Within r2SCAN+rVV10, TlInSnCl6 (P312) is found to have an E_f of -1.29 eV/atom.
Ca2Cu4Ga3Sn (P-4m2) was studied in DFT-r2SCAN, where its E_f equals -0.33 eV/atom.